ScZrGe2As2 (P4mm) / HSE06 / computed E_gap: 0.00 eV
tetragonal K2CdGeS4 (No. 82) / DD-RSH-CAM / computed E_gap: 4.25 eV
monoclinic IrSnSe4 (No. 12), -0.8% (100) biaxial strain / r²SCAN / computed E_gap: 0.00 eV
cubic LiRh2Ge (No. 225), with the lattice vectors of LiCu2Ge / PBEsol / computed E_gap: 0.00 eV
orthorhombic Mg2GeSi (No. 38) / r2SCAN+D3(BJ) / computed E_gap: 0.00 eV
cubic Mg3ZnO4 (No. 221) / HSEsol / computed E_gap: 4.07 eV
BeAg2GeS4 (I-4), +3.38% shear strain between [110] and [001] / HSE06 / computed E_gap: 2.69 eV
SrLuAgSe3 (Cmcm) / HSE06 / computed E_gap: 2.26 eV
triclinic Ba4Ra2As3I3 (No. 2) / HSE06 / computed E_gap: 1.90 eV
monoclinic SnSi4O9 (No. 5) / HSE06 / computed E_gap: 4.54 eV
orthorhombic ZnHg3S4 (No. 38) / HISS / computed E_gap: 1.45 eV
monoclinic TeBr3 (No. 8), 0.5 GPa / HSE06+D3 / computed E_gap: 2.92 eV
Ti3N (R-3c) / r²SCAN / computed E_gap: 0.00 eV
HfTi3Se8 (P1) / MS0 / computed E_gap: 0.39 eV
rhombohedral Sc2In2AlN5 (No. 160), with the lattice vectors of Sc2Ga2AlN5 / HISS / computed E_gap: 3.70 eV
tetragonal Ga2AlP2As (No. 119), 4 GPa / r²SCAN / computed E_gap: 1.68 eV
monoclinic Nb2Cu (No. 11), with the lattice vectors of V2Cu / OFR2 / computed E_gap: 0.00 eV
tetragonal Sr4ZnTl (No. 123) / LDA / computed E_gap: 0.00 eV
cubic Ba2Sb (No. 225), with the lattice vectors of Ba2As / rev-vdW-DF2 / computed E_gap: 0.00 eV
orthorhombic Ba4SbCl5 (No. 71) / GW (G0W0@r2SCAN) / computed E_gap: 2.69 eV
β-SrBr2 (No. 225) / optB88-vdW / computed E_gap: 3.98 eV
Zr2AgSi (P4/mmm), on the lattice of Zr2AgAl / HSE06 / computed E_gap: 0.00 eV
tetragonal BeCdPb2P4 (No. 82), with the lattice vectors of BeCdSn2P4 / PBEsol / computed E_gap: 0.00 eV
tetragonal Mg2PbSiAs4 (No. 82) / CAM-B3LYP / computed E_gap: 3.62 eV